Computed values

We ran DFT-PBE on TaNbC2 in Pmm2, orthorhombic and found that its electronic DOS in a window of about ±0.4 eV centered on the Fermi energy is 0.737 states/eV per atom.
When Re in P63/mmc is calculated with SCAN, the electronic DOS in a window of about ±0.4 eV centered on the Fermi energy is 0.664 states/eV per atom.